Computed values

- SiH₃CH₃ on the Si-terminated (101̄2) surface of NbSi₂ precovered with 5.2 I/nm², periodic surface cell of 1.53 square nanometres: rev-vdW-DF2 (remark: the surface itself rearranges; an adsorbed state may be short-lived) C-H bond length within the adsorbate 1.10 Å, C-Si bond length within the adsorbate 1.87 Å, longest Si-H bond length within the adsorbate 1.50 Å